{"formula": "monoclinic zirconium(IV) oxide", "case": "defect pair of a niobium substitutional on zirconium and a strontium substitutional on zirconium (Nb_Zr–Sr_Zr)", "xc": "PBE0", "remark": "the host may rearrange around Nb_Zr–Sr_Zr(+1)", "transition level ε(-1/+1) measured from the VBM [eV]": 1.45}
{"formula": "wadsleyite (dimagnesium silicate)", "case": "silicon-site vacancy (V_Si)", "xc": "r2SCAN with HSE06 band edges", "remark": "further charges may be stable", "transition level ε(+1/+2) measured from the VBM [eV]": 0.85, "transition level ε(+1/+2) measured down from the CBM [eV]": 5.78, "transition level ε(0/+1) measured from the VBM [eV]": 1.77, "donor ionization energy (0/+1) [eV]": 4.86, "transition level ε(-4/-3) measured from the VBM [eV]": 4.24, "transition level ε(-4/-3) measured down from the CBM [eV]": 2.39}